{"compound": "SnAg2Te3", "space_group": "Cmc21, no. 36", "system": "(110) surface plane, top layer AgSnTe2, then Ag2Te2, from the bulk band edges", "method": "HSE06 hybrid DFT", "EA [eV]": 4.63}
{"compound": "baddeleyite (ZrO2)", "system": "(11-1) surface plane, top layer O, then O and O, from the bulk band edges", "lab value": "ZrO2 (phase not stated): electron affinity 2.4 eV", "method": "r2SCAN meta-GGA", "EA [eV]": 2.97}
{"compound": "olivine FePO4", "space_group": "Pnma, no. 62", "system": "(110) surface plane, top layer half a layer of O, then Fe, half a layer of O and P, from the bulk band edges", "method": "HSE06 hybrid DFT", "EA [eV]": 5.51}
{"compound": "K2SrCuN6O12", "space_group": "Fmmm, no. 69", "system": "(100) surface plane, top layer half a layer of K2O4, then N, from the bulk band edges", "method": "r2SCAN meta-GGA", "EA [eV]": 4.12}
{"compound": "Cs2Te2", "space_group": "Pbam, no. 55", "system": "(010) surface plane, top layer Cs, then Te, from the bulk band edges", "method": "HSE06 hybrid DFT", "EA [eV]": 1.40}
{"compound": "Cu3SnP4O16", "space_group": "Pm, no. 6", "system": "(100) surface plane, top layer 3 O, then Cu, from the bulk band edges", "method": "HSE06 hybrid DFT", "EA [eV]": 7.37}
{"compound": "C12H10O2PbS2", "space_group": "P21/c, no. 14", "system": "(102) surface plane, top layer H, then 2 H, from the bulk band edges", "method": "r2SCAN+rVV10", "EA [eV]": 3.67}
{"compound": "Fe3YBa2O8", "space_group": "P4/mmm, no. 123", "system": "(101) surface plane, top layer O, then YFeO, from the bulk band edges", "method": "HSE06 hybrid DFT", "EA [eV]": 2.56}
{"compound": "CuAlSeS", "space_group": "I212121", "system": "(101) surface, ending in S over Al, from the bulk band edges", "method": "r2SCAN meta-GGA", "EA [eV]": 3.93}
{"compound": "K2S2O8", "space_group": "P-1, no. 2", "system": "(010) surface plane, top layer O, then K, from the bulk band edges", "method": "HSE06 hybrid DFT", "EA [eV]": 2.00}
{"compound": "C7H9Cl4Hg2NO", "space_group": "P-1", "system": "(100) surface, ending in H over Cl, O, H, Cl, C, H and HgC3H3, from the bulk band edges", "method": "r2SCAN+rVV10", "EA [eV]": 4.22}
{"compound": "Ba2Ta6O21Te2", "space_group": "C2/m, no. 12", "system": "(20-1) surface plane, top layer half a layer of O, then O, from the bulk band edges", "method": "HSE06 hybrid DFT", "EA [eV]": 4.04}
{"compound": "AgOF", "space_group": "P-1", "system": "(010) surface, ending in F over Ag, from the bulk band edges", "method": "r2SCAN meta-GGA", "EA [eV]": 5.16}
{"compound": "La6CrGe2S14", "space_group": "P1", "system": "(001) surface, ending in S over S and La, from the bulk band edges", "method": "HSE06 hybrid DFT", "EA [eV]": 3.58}
{"compound": "KNa2CuO2", "space_group": "I4mm", "system": "(110) surface, ending in half a plane of Na over KCuO2, from the bulk band edges", "method": "r2SCAN meta-GGA", "EA [eV]": -0.14}
{"compound": "orthorhombic WO3", "space_group": "Pbcn, no. 60", "system": "(010) surface plane, top layer O, then WO, from the bulk band edges", "lab value": "WO3 (P21/c): electron affinity 6.4 eV", "method": "r2SCAN meta-GGA", "EA [eV]": 6.30}
{"compound": "Zn2SiO4-I", "system": "(10-11) surface plane, top layer O (out of ZnO), then Zn, Zn, O, Si, 2 O (out of 3 O) and 3 O, from the bulk band edges", "method": "r2SCAN meta-GGA", "EA [eV]": 4.26}
{"compound": "CdDyCsTe3", "space_group": "Cmcm, no. 63", "system": "(011) surface plane, top layer Cd, then Te, from the bulk band edges", "method": "HSE06 hybrid DFT", "remark": "4f levels left out", "EA [eV]": 2.84}
{"compound": "marcasite FeTe2", "system": "(100) surface plane, top layer half a layer of Fe, then Te, from the bulk band edges", "method": "HSE06 hybrid DFT", "EA [eV]": 3.43}
{"compound": "monoclinic double perovskite NbInSr2O6", "system": "(001) surface plane, top layer 2 O, then InNb, from the bulk band edges", "method": "HSE06 hybrid DFT", "EA [eV]": 1.66}
{"compound": "Ti2SrBaO6", "space_group": "P4/mmm, no. 123", "system": "(001) surface plane, top layer BaO, then TiO2, from the bulk band edges", "method": "HSE06 hybrid DFT", "EA [eV]": 0.36}
{"compound": "ScIn(BO3)2", "space_group": "R-3", "system": "(10-17) surface, ending in half a plane of InO2 over BO, from the bulk band edges", "method": "HSE06 hybrid DFT", "EA [eV]": 2.34}
{"compound": "Zn3MgO4", "space_group": "Cm, no. 8", "system": "(10-1) surface plane, top layer Zn2O2, then MgZnO2, from the bulk band edges", "method": "r2SCAN meta-GGA", "EA [eV]": 4.56}
{"compound": "La2NCl3", "space_group": "Ibam, no. 72", "system": "(010) surface plane, top layer Cl, then La, from the bulk band edges", "method": "HSE06 hybrid DFT", "EA [eV]": 2.47}